{"compound": "CH₃C(CH₂)NH₂* -> CH₂C(CH₂)NH₂* + H* on δ-Ni₂Si(100) with Ni termination, in the b < a < c setting", "method": "optB88-vdW//rev-vdW-DF2", "remark": "the same calculation in rev-vdW-DF2 missed its lab check", "intrinsic activation energy of the surface step, from the adsorbed reactant [eV]": 1.00, "ETS relative to the gas-phase reactant [eV]": -0.86}
{"compound": "*SiH₂I → *SiHI + *H over Cu(111)", "method": "optB88-vdW//rev-vdW-DF2", "remark": "the same calculation in rev-vdW-DF2 missed its lab check", "intrinsic activation energy of the surface step, from the adsorbed reactant [eV]": 0.77}
{"compound": "reaction Mo((CH3)3CN)(N(CH3)2)* → Mo((CH3)3CN)* + N(CH3)2* on Si-terminated Mo3Si(110)", "method": "r2SCAN+rVV10//rev-vdW-DF2", "remark": "the same calculation in rev-vdW-DF2 missed its lab check", "intrinsic activation energy of the surface step, from the adsorbed reactant [eV]": 0.99}
{"compound": "reaction Rh(C2H4)2(Cp)* → Rh(C2H4)(Cp)* + C2H4* on Rh(111) precovered with 3.8 NH per nm²", "system": "1.57 nm² cell", "method": "r2SCAN+rVV10//rev-vdW-DF2", "remark": "the same calculation in rev-vdW-DF2 missed its lab check on clean surfaces' barriers; only an estimate, as no saddle converged; the slab's lower magnetic state isn't used", "intrinsic activation energy of the surface step, from the adsorbed reactant [eV]": 1.21, "change in transition-state energy from the clean surface, with both energies relative to the gas [eV]": 0.20}